First-principles data

Formula  Symmetry  System  Theory  Result  lab value
orthorhombic TiNiSi  Pnma  (001) surface, film 13.9 angstroms in thickness  PBEsol  specific surface energy 2.94 J m⁻²  -
ScInN2  C2/m  (010) surface, film 6.5 angstroms in thickness  vdW-DF2  theoretical Eg (direct) 0.359 eV  -
RuCoAl2  P4/mmm  (110) surface, film 6.2 angstroms in thickness  PBEsol  workfunction 4.88 eV  -
4H-ZnS  P63mc  (11-20) surface, 9.5 Å film  PBE0  theoretical band gap Eg 4.52 eV  bulk ZnS (4H, P63mc): band gap = 3.85 eV
Pt2CuAl  P4/mmm  neutral V_Pt defect, 32-atom host supercell  PBEsol  average nearest-neighbor outward relaxation at the defect site -0.047 angstrom; largest displacement magnitude among host-lattice atoms 0.057 angstrom  -
BiSbSeTe2  R3m  freestanding sheet, 3-layer-thick film  LDA  theoretical band gap Eg 0.31 eV  -
VZr2NbO8  I-4  -  MACE-MPA-0 (machine-learned potential)  mean atomic volume 11.4 Å^3/atom  -
ZrNbO4  P-4m2  neutral Zr vacancy, 24-atom cell, from the pure elements  PBEsol  formation energy E_f 4.71 eV  -